DFT results

Within r2SCAN meta-GGA, tungsten-site silver in cubic tungsten(VI) oxide (1 of 8 replaced) is found to have a cell length a of 3.821 angstrom, an average distance from the dopant site to its 6 nearest neighbors of 1.981 angstrom and a relative change in volume per atom of 1.030 %.

Within EV93, the NbNi2Al5 (100) surface in I4/mmm, no. 139 (9.8 Å slab) (remark: doubtful) is found to have a density of states N(E) averaged over approximately E_F ± 0.2 eV of 0.349 states/eV per atom.

Gallium-site iron in D019 Mn3Ga in P63/mmc, no. 194 (1 of 6 replaced) was studied in r2SCAN+rVV10 (remark: not the ground state), where its density of states N(E) averaged over approximately E_F ± 0.4 eV equals 0.664 states/eV per atom, its spin polarisation in the vicinity of the Fermi level equals -45.42 %, its net spin magnetic moment per cell equals 68.08 Bohr magnetons and its highest spin magnetic moment among all atomic sites equals 3.750 Bohr magnetons.

Au5Ag2In3 in C2/c, no. 15 was studied in r2SCAN meta-GGA, where its computed band-gap energy equals 0.00 eV.

RbCuMnTe2 in F222, no. 22 was studied in HSEsol, where its highest spin magnetic moment among all atomic sites equals 4.443 Bohr magnetons.

The (11-20) surface of TlCoBiCl6 in P312 (6.7 Å film) was studied in HSE06 hybrid DFT, where its mean NN distance equals 2.431 angstrom, its separation of the film's two opposite outermost atomic planes equals 8.360 angstrom and its minimum nearest-neighbour distance equals 2.246 angstrom.

YCo2B2C in I4/mmm, no. 139 was studied in HSE06 hybrid DFT, where its computed band-gap energy equals 0.00 eV.

LuScV3O8 in Cm, no. 8 was studied in r2SCAN meta-GGA, where its computed band-gap energy equals 0.00 eV.

Ca2RhIn3 in R-3m, no. 166 was studied in HSEsol, where its density of states N(E) averaged over approximately E_F ± 0.4 eV equals 0.405 states/eV per atom.

Within rVV10, carbon-site nitrogen in Nb2CSe2 in P-3m1, no. 164 (dopant: N, 25%) is found to have a density of states N(E) averaged over approximately E_F ± 0.4 eV of 0.273 states/eV per atom.

In substituting for Au in MgYAu2 in Fm-3m (1 in 16) was studied in DFT (PBEsol), where its density of states N(E) averaged over approximately E_F ± 0.4 eV equals 0.509 states/eV per atom.

NbCo3Ni3Al in Amm2, no. 38 was studied in vdW-DF, where its density of states N(E) averaged over approximately E_F ± 0.4 eV equals 1.026 states/eV per atom, its spin polarisation in the vicinity of the Fermi level equals -31.87 % and its highest spin magnetic moment among all atomic sites equals 0.770 Bohr magnetons.

Within HISS, the (010) surface of AgTl2CrCl6 in C2/m (13.8 Å film) is found to have a net spin moment of 0.30 μB per atom.

Sc8P3S4 in C2/m, no. 12 was studied in DFT (PBEsol), where its density of states N(E) averaged over approximately E_F ± 0.4 eV equals 0.397 states/eV per atom.

TiPt6Zn in P4/mmm, no. 123 was studied in r2SCAN meta-GGA, where its density of states N(E) averaged over approximately E_F ± 0.4 eV equals 0.563 states/eV per atom.

the Y3GeC (100) surface in Cmcm, no. 63 (7.4 Å slab) was studied in r2SCAN+SOC (remark: doubtful: the cells may differ in a second way, such as a distortion that only some of them made, so their differences needn't come from the stated change), where its surface formation energy equals 1.25 J/m².